Simulation summary

Q: What does r2SCAN+rVV10 give for a 2D sheet of SnTiS4 (space group P2/m, monoclinic) (1 layer)?
A: The IP is 6.73 eV.